Formula	Case	Theory	Remark	Result
Si₀.₅Ge₀.₅(100)-(2×1) slab with every dimer atom bonded to a single H	etch step (*Ge)2(*SiH)GeH + HF(g) + HF(g) → (*Ge)2(*SiH)GeF + HF(g) + H2(g) (HF replacing H, with a second HF as the proton's relay), 1.22 nm^2 surface supercell	transition-state theory on r²SCAN+rVV10	this method missed its lab check on barriers; one random arrangement of the alloy	log10 of the kinetic constant in s⁻¹ for the adsorbed molecule passing over the barrier at 25 °C -4.4; log10 of the kinetic constant in s⁻¹ for the adsorbed molecule passing over the barrier at 250 °C 2.4; log10 of the kinetic constant in s⁻¹ for the adsorbed molecule passing over the barrier at 600 °C 6.0
α-cristobalite SiO2(101) with 4.9 single silanols per nm²	reaction O-SiH(NMe2)2* + NH2 → O-Si(NMe2)2* + NH3 (hydrogen abstraction by a radical; following O-H* + SiH(NMe2)3 → O-SiH(NMe2)2* + HNMe2; the grafted Si is bonded to one O of the surface), 1.63 nm² cell	transition-state theory on HSE06-D3(BJ)//r²SCAN+rVV10 with a ωB97M-V cluster correction	not checked against measurements; depends by tenths of an eV on whether the radical is hydrogen-bonded; depends on whether the radical takes a hydrogen bond	base-10 log of the elementary-step rate constant, in s⁻¹, from the adsorbed initial state at 300 °C 10.8; base-10 log of the elementary-step rate constant, in s⁻¹, from the adsorbed initial state at 400 °C 11.0
otherwise H-passivated Si(001)-2×1 surface	reaction SiH3CH3(g) → SiH2CH3* + H* (dissociative adsorption) at the two atoms of one dimer (bare Si and bare Si), periodic surface cell, 2.36 nm²	transition-state theory on r²SCAN+rVV10	this method missed its lab check on barriers	log10[k(800 °C)/s⁻¹], starting from the adsorbed state 10.9; log10[k(1000 °C)/s⁻¹], starting from the adsorbed state 11.1